ωB97M-V//r²SCAN+rVV10 run on hydrogen-passivated Si0.5Ge0.5(100)-(2×1) surface with a single H on every dimer atom, reaction Si-H* + HfCl4 → Si-Cl* + HfHCl3, A = 1.22 nm² per cell (remark: r2SCAN+rVV10 missed its lab check on barriers; one random arrangement of the alloy) finished: activation barrier (from the adsorbed state) = 1.24 eV, transition-state energy (relative to the separated reactants) = 0.61 eV